Calculated properties

| Formula | Space group | System | Functional | Remark | Result | experimental value |
|---|---|---|---|---|---|---|
| monoclinic Mn2Fe3Co2Pt | No. 12 | +2.4% [001] uniaxial strain | GGA-PBEsol | - | unit-cell parameter a 8.209 Å; unit cell dimension b 5.696 Å; c-axis lattice parameter 5.907 Å; mass density 10.19 g/cc; mean nearest-neighbour (NN) spacing 2.498 Å; shortest Mn–neighbor distance in the first coordination shell 2.498 Å | - |
| rhombohedral Zn2Cd3Se3Te2 | No. 160 | - | SevenNet-0 (machine-learned potential) | without LO-TO splitting | top zone-centre optical mode 201 cm⁻¹ | - |
| trigonal Y2O | No. 164 | in the unit cell of Sc2O | HSE12s | - | theoretical E_gap 0.00 eV | - |
| HfZr2Pd4Ge2Si2 | Immm | - | r²SCAN | - | Debye temperature (elastic) 394.9 K | - |
| tetragonal Gd4BiSbC4 | No. 123 | - | r²SCAN | without LO-TO splitting | top zone-centre optical mode 535 cm⁻¹ | - |
| D022 titanium trialuminide | No. 139 | - | HSEsol | - | average volume per atom 15.4 Å³/atom | - |
| cubic CrRh2S4 | No. 227 | - | PET-OMat-S (machine-learned potential) | - | lowest zone-center optical phonon frequency (negative if imaginary) -132.2 cm⁻¹ | - |
| trigonal Ba3SrRh2O9 | No. 164 | at p = 6 GPa | CHGNet 0.3.0 (machine-learned potential) | - | average volume per atom 15.4 Å³/atom | - |
| Zr2TaCu3 | P4/mmm | - | optPBE-vdW | doubtful: it includes the strain energy of another functional's geometry | E_f -0.01 eV/atom | - |
| HfIrSn | F-43m | - | LDA | doubtful: it includes the strain energy of another functional's geometry | E_f -0.72 eV/atom | - |
| tetragonal GdPt3Ge | No. 99 | in the unit cell of ScPt3Ge | HISS | - | theoretical E_gap 0.00 eV | - |
| trigonal MgZn5S5Se | No. 156 | - | r²SCAN | - | theoretical E_gap 2.20 eV | - |
| tetragonal CrIr2 | No. 139 | - | SevenNet-0 (machine-learned potential) | - | E_f -0.26 eV/atom | - |
| orthorhombic VB4 | No. 71 | - | PBEsol+DMFT | - | largest persistent d-electron local moment in the paramagnet 0.198 μB; largest equal-time local magnetic moment of any d shell 1.757 μB; quasiparticle mass enhancement 1/Z 1.204 | - |
| trigonal Sn4GeSi3 | No. 156 | at p = 3 GPa | HSE | - | theoretical E_gap 0.00 eV | - |
| trigonal Ba3CaSn2O9 | No. 164 | - | GGA-PBEsol | - | E_f -2.26 eV/atom | - |
| Mn2CoAl3 | P4/mmm | +3% biaxial strain in the (001) plane, other dimensions held | GGA-PBEsol | - | mean density of states in a window of roughly ±0.2 eV centred on E_F 0.504 states/eV per atom; spin polarization near the Fermi level -30.39 %; max. atomic spin moment m_s 2.340 μB; MAE (positive for easy axis) 0.119 meV/atom; K_u 1.474 MJ/m³; m_L (most magnetic element) 0.031 μB | - |
| cubic RbSrRhF6 | No. 216 | - | WC | doubtful | directional harmonic mean hole mass ⟨1/m_h*⟩⁻¹ 5.235 m₀ | - |
| trigonal NiRuF6 | No. 149 | -3% [1-100] uniaxial strain | r²SCAN | - | mean density of states in a window of roughly ±0.2 eV centred on E_F 0.618 states/eV per atom; spin polarization near the Fermi level -100 %; max. atomic spin moment m_s 1.769 μB; tension-positive uniaxial stress -2.600 GPa | - |
| hexagonal RbKNaAs | No. 186 | in the unit cell of RbKNaSb | SOGGA | - | theoretical E_gap 0.00 eV | - |
| trigonal TiAgAl3 | No. 156 | at p = 10 GPa | r²SCAN | - | unit-cell parameter a 4.205 Å; c-axis lattice parameter 5.391 Å; mass density 4.760 g/cc; mean nearest-neighbour (NN) spacing 2.554 Å; shortest Al–neighbor distance in the first coordination shell 2.502 Å; maximum first-shell Al–neighbour separation r_max 3.014 Å | - |
| tetragonal UCu2Sn2 | No. 129 | - | GGA-PBEsol | - | net magnetic moment μ 0.52 μ_B/atom | - |
| orthorhombic In2GaAlN4 | No. 38 | -0.5% [100] uniaxial strain | GFN1-xTB (tight binding) | - | strain energy 0.125 meV/atom; tension-positive uniaxial stress -0.542 GPa | - |
| trigonal SbB7P6As2 | No. 156 | - | vdW-DF2 | doubtful: it includes the strain energy of another functional's geometry | E_f -0.19 eV/atom | - |
| B2 cobalt aluminide | - | - | r²SCAN | - | compression modulus 199 GPa | bulk modulus 162 GPa (CsCl type) |
| tetragonal InSc4N5 | No. 87 | (001) biaxial strain, ε = -0.75% | optB88-vdW | - | theoretical E_gap 1.01 eV | - |
| rhombohedral zinc(II) selenide | No. 160 | - | r²SCAN | - | Debye temperature (elastic) 278.7 K | ZnSe (F-43m): Debye temperature 271.7 K (calorimetric, extrapolated to 0 K) |
| orthorhombic Ti3Pd4Si4 | No. 71 | - | PET-OMat-S (machine-learned potential) | - | compression modulus 157 GPa | - |
| orthorhombic CsMg2Ca2As3 | No. 47 | - | r²SCAN | - | directional harmonic mean hole mass ⟨1/m_h*⟩⁻¹ 0.866 m₀ | - |
| rhombohedral RbPtF6 | No. 166 | - | GGA-PBEsol | - | mean density of states in a window of roughly ±0.2 eV centred on E_F 1.505 states/eV per atom | - |
| C4H12Br4FeAs | F-43m | at 3 GPa | r²SCAN+D3(BJ) | - | directional harmonic mean hole mass ⟨1/m_h*⟩⁻¹ 0.817 m₀; max. atomic spin moment m_s 3.816 μB | - |
| rhombohedral Ca2PbBiO6 | No. 146 | (10-10) biaxial strain, ε = -0.5% | r²SCAN | - | c-axis lattice parameter 14.96 Å; mass density 6.739 g/cc; mean nearest-neighbour (NN) spacing 2.201 Å; shortest Pb–neighbor distance in the first coordination shell 2.165 Å; maximum first-shell Pb–neighbour separation r_max 2.274 Å; out-of-plane strain normal to (10-10) 0.456 % | - |